Q: What does BLYP give for RbNbTe3 (No. 36) (remark: doubtful: it includes the strain energy of another functional's geometry)?
A: The ΔE_f is -0.64 eV per atom.

Task: estimate the TM result for ZrAl2Si (No. 139).
Answer: ΔE_f -0.53 eV per atom

Task: estimate the r2SCAN result for Pd5In7 (I4mm).
Answer: ΔE_f -0.51 eV per atom

Q: What does PET-OMAD-S (machine-learned potential) give for Pt4Al3Sn5 (No. 215)?
A: The ΔE_f is -0.61 eV per atom.

Q: What does WC give for K2CdCl2Br2 (No. 139)?
A: The ΔE_f is -1.64 eV per atom.

Q: What does PET-MAD-S 1.6 (machine-learned potential) give for Ga7Al (P-6m2)?
A: The ΔE_f is 0.15 eV per atom.

Q: What does HSE06 give for Ti3NbN4 (No. 139)?
A: The ΔE_f is -1.64 eV per atom.

Task: estimate the LAK result for half-Heusler LiInGe (No. 216) (remark: doubtful: it includes the strain energy of another functional's geometry).
Answer: ΔE_f -0.26 eV per atom

Q: What does SCAN give for Li4HF3 (No. 221) (remark: doubtful: it includes the strain energy of another functional's geometry)?
A: The ΔE_f is -2.46 eV per atom.

Task: estimate the r2SCAN result for In5As4Sb (R3m).
Answer: ΔE_f -0.34 eV per atom

Task: estimate the PBEsol result for La2AlNiO6 (No. 12).
Answer: ΔE_f -2.77 eV per atom

Task: estimate the r2SCAN result for Mg2Y2AgAu3 (No. 107).
Answer: ΔE_f -0.64 eV per atom

Q: What does PET-OMat-S (machine-learned potential) give for Be2CdZn3Se6 (No. 156)?
A: The ΔE_f is -0.66 eV per atom.

Q: What does rVV10 give for Re3S3Se2Te (No. 8)?
A: The ΔE_f is -0.20 eV per atom.

Task: estimate the r2SCAN+D3(BJ) result for V8Te3Se (No. 107).
Answer: ΔE_f -0.26 eV per atom

Task: estimate the PBEsol result for Pb4Ge3Si3 (No. 44).
Answer: ΔE_f 0.32 eV per atom